{"formula": "Mn2As2O7", "sg": "C2/m", "case": "spins alternating (100) planes", "xc": "HSE06", "total magnetic moment per atom [μB per atom]": 0.0}
{"formula": "V₁₂Cr₂SiGe", "sg": "Fm3̄, No. 202", "xc": "vdW-DF2", "cell volume per atom [Å³ per atom]": 14}